Simulation summary

With PBEsol on r2SCAN geometries, we obtain for Ni-site Ta in amorphous Ni$_{50}$Ta$_{50}$ (site-averaged) (remark: not checked against measurements; a learned potential made the glass; some hops end in hardly any well; only 1 site gave a value; sites were chosen for an easy hop of the host's atom) a hopping barrier to a neighbouring vacant Ni site of 2.97 eV.